{"compound": "BiAg2SbSe4", "space_group": "Imma", "system": "(110) surface, 5.7 Å film", "method": "PBEsol", "ionization potential [eV]": 4.55}
{"compound": "GaTi2C MAX phase", "system": "point defect Pt_Ti, 1 in 16", "method": "PET-OMat-S (machine-learned potential)", "substitution energy [eV]": 1.88}
{"compound": "wurtzite indium(III) arsenide", "system": "point defect Si_As, 6.25% Si", "method": "HSE06", "remark": "doubtful", "net spin moment of the cell [μB]": 0.250, "largest spin moment on one atom [μB]": 0.041}
{"compound": "HfWO5", "space_group": "Pm", "system": "neutral O vacancy (site 5 of 10), 28-atom cell, from the pure elements", "method": "HSE06", "remark": "doubtful: it includes the strain energy of another functional's geometry", "formation energy [eV]": 3.86}
{"compound": "CaAuBi", "space_group": "R-3m", "system": "neutral Au-on-Bi antisite, 24-atom cell", "method": "rSCAN", "density of states within about 0.4 eV of the Fermi level [states/eV per atom]": 0.179}
{"compound": "TiCa6O8", "space_group": "Fm-3m", "system": "point defect N_O (5-fold site), 12.5% N", "method": "LAK", "net spin moment of the cell [μB]": 1}
{"compound": "InPd14Zr", "space_group": "P4/mmm", "system": "point defect V_Pd⁰ (site 2 of 5), 32-atom cell, from the pure elements", "method": "HSE06", "remark": "doubtful: it includes the strain energy of another functional's geometry", "formation energy [eV]": 1.22}
{"compound": "Al4Cu2NiRu", "space_group": "Amm2", "system": "point defect Cd_Al (site 1 of 2), 1 in 16", "method": "HSE06", "density of states within about 0.4 eV of the Fermi level [states/eV per atom]": 0.222}